Simulation summary

LiAgMgF4 in Imma was studied in r2SCAN shifted to the HSE06 gap, where its lowest photon energy with direct absorption coefficient α_dir ≥ 1 μm⁻¹ equals 4.94 eV, its theoretical absorption onset energy minus bandgap equals 0.69 eV, its lowest photon energy with direct absorption coefficient α_dir ≥ 10 μm⁻¹ equals 7.58 eV, its α_dir(589 nm) equals 0.00 per μm and its ideal PCE at 0.5 μm absorber thickness (direct transitions only) equals 0.0 %.
Within r2SCAN shifted to the HSE06 gap, yttrium ultraphosphate (YP5O14) in P1 is found to have a lowest photon energy with direct absorption coefficient α_dir ≥ 1 μm⁻¹ of 8.07 eV, a theoretical absorption onset energy minus bandgap of 0.62 eV, a lowest photon energy with direct absorption coefficient α_dir ≥ 10 μm⁻¹ of 8.69 eV, an α_dir(589 nm) of 0.00 per μm and an ideal PCE at 0.5 μm absorber thickness (direct transitions only) of 0.0 %.
Within r2SCAN shifted to the HSE06 gap, dibismuth trisulfate (Bi2(SO4)3) in P21/c is found to have a lowest photon energy with direct absorption coefficient α_dir ≥ 1 μm⁻¹ of 5.74 eV, a theoretical absorption onset energy minus bandgap of 0.11 eV, a lowest photon energy with direct absorption coefficient α_dir ≥ 10 μm⁻¹ of 5.91 eV, an α_dir(589 nm) of 0.00 per μm and an ideal PCE at 0.5 μm absorber thickness (direct transitions only) of 0.0 %.
NaAlGe2O6 in C2/c was studied in r2SCAN shifted to the HSE06 gap, where its lowest photon energy with direct absorption coefficient α_dir ≥ 1 μm⁻¹ equals 5.71 eV, its theoretical absorption onset energy minus bandgap equals 0.21 eV, its lowest photon energy with direct absorption coefficient α_dir ≥ 10 μm⁻¹ equals 6.51 eV, its α_dir(589 nm) equals 0.00 per μm and its ideal PCE at 0.5 μm absorber thickness (direct transitions only) equals 0.0 %.
Within r2SCAN shifted to the HSE06 gap, CsMgAlH6 in Imma is found to have a lowest photon energy with direct absorption coefficient α_dir ≥ 1 μm⁻¹ of 5.17 eV, a theoretical absorption onset energy minus bandgap of 0.54 eV, a lowest photon energy with direct absorption coefficient α_dir ≥ 10 μm⁻¹ of 5.25 eV, an α_dir(589 nm) of 0.00 per μm and an ideal PCE at 0.5 μm absorber thickness (direct transitions only) of 0.0 %.
C6H6O6U in Pnnm was studied in r2SCAN+rVV10 shifted to the HSE06 gap, where its lowest photon energy with direct absorption coefficient α_dir ≥ 1 μm⁻¹ equals 4.01 eV, its theoretical absorption onset energy minus bandgap equals 0.00 eV, its lowest photon energy with direct absorption coefficient α_dir ≥ 10 μm⁻¹ equals 4.66 eV, its α_dir(589 nm) equals 0.00 per μm and its ideal PCE at 0.5 μm absorber thickness (direct transitions only) equals 0.0 %.
K2Zn3(SeO3)4 in C2/c was studied in r2SCAN shifted to the HSE06 gap, where its lowest photon energy with direct absorption coefficient α_dir ≥ 1 μm⁻¹ equals 5.72 eV, its theoretical absorption onset energy minus bandgap equals 0.03 eV, its lowest photon energy with direct absorption coefficient α_dir ≥ 10 μm⁻¹ equals 5.96 eV, its α_dir(589 nm) equals 0.00 per μm and its ideal PCE at 0.5 μm absorber thickness (direct transitions only) equals 0.0 %.
TbYH2I4 in P-6m2 was studied in r2SCAN+rVV10 shifted to the HSE06 gap (remark: 4f levels left out), where its lowest photon energy with direct absorption coefficient α_dir ≥ 1 μm⁻¹ equals 4.02 eV, its theoretical absorption onset energy minus bandgap equals 0.40 eV, its lowest photon energy with direct absorption coefficient α_dir ≥ 10 μm⁻¹ equals 4.12 eV, its α_dir(589 nm) equals 0.00 per μm and its ideal PCE at 0.5 μm absorber thickness (direct transitions only) equals 0.0 %.